Computed values

Crystal; Symmetry; Functional; Remark; Formation energy from the elements [eV per atom]; experiment
BiCrO₂F₂; C2/c; PBE+U; -; -2.40; -
TaRuCN; R3m; SCAN; doubtful: it includes the strain energy of another functional's geometry; -0.37; -
Nb₃VC₃Si; P3m1; r2SCAN meta-GGA; -; -0.62; -
SnCO₄; P2; SevenNet-0 (machine-learned potential); -; -1.18; -
GaAl₂P₂As; Imm2; MACE-MPA-0 (machine-learned potential); -; -0.52; -
rhombohedral KO₃I; -; MACE-MPA-0 (machine-learned potential); -; -1.16; KO3I (P1): formation enthalpy -124.49 kcal/mol
PbSi₄CGe₄; R3m; DFT-LDA; -; 0.41; -
Co₃NiTe₄; P2/m; DFT (PBE); -; -0.09; -